| crystal | symmetry | case | theory | remark | surface formation energy [J/m²] |
|---|---|---|---|---|---|
| ordered Mg₀.₂Zn₀.₈Rh | P4/mmm, #123 | (110) facet, 4.2 Å thick film | HSE06 | doubtful: it includes the strain energy of another functional's geometry | 1.76 |
| Ni₃Pt₂ | I4/mmm, #139 | (110) facet, 3.8 Å thick film | PBEsol | - | 2.39 |
| RuTi₂ | I4/mmm, #139 | (100) facet, 7.6 Å thick film | PET-OMat-S (machine-learned potential) | - | 2.46 |
| Pd₃Ir₂ | R-3m, #166 | (10-11) facet, 7.1 Å thick film | r²SCAN | - | 2.19 |
| BaCo2Ga5 | Immm | (100) surface, 10.1 Å film | HSE06 | doubtful: it includes the strain energy of another functional's geometry | 1.15 |
| L12 TiPt3 | Pm-3m | (311) surface, 3.5 Å film | PBEsol | - | 2.49 |
| CuPbF₄ | C2/m, #12 | (010) facet, 11.5 Å thick film | PBEsol | - | 0.32 |
| GaCr₂N | R3m, #160 | (11-20) facet, 8.5 Å thick film | PBEsol | doubtful | 1.91 |
| La3NTeSe | P21/m | (110) surface, 3.8 Å film | PBEsol | - | 0.74 |
| Mg4YCu2 | R-3m | (10-11) surface, 12.2 Å film | OFR2 | doubtful: it includes the strain energy of another functional's geometry | 1.01 |
| FeNb₆As₂ | P-62m, #189 | (10-10) facet, 6.1 Å thick film | HSE06 | doubtful: it includes the strain energy of another functional's geometry | 1.93 |
| ZnTi₂O | Cmcm, #63 | (001) facet, 4.1 Å thick film | PBEsol | - | 1.48 |
| Ta2AlO6 | P42/mnm | (100) surface, 7.0 Å film | r2SCAN+rVV10 | - | 1.48 |
| TaHf₅C₆ | C2/m, #12 | (010) facet, 9.7 Å thick film | r²SCAN | - | 3.71 |
| Pd₂Te₃ | R-3m, #166 | (11-20) facet, 8.1 Å thick film | r2SCAN+rVV10 | - | 0.82 |
| PdBaTe | I4₁md, #109 | (100) facet, 9.2 Å thick film | PBEsol | - | 0.78 |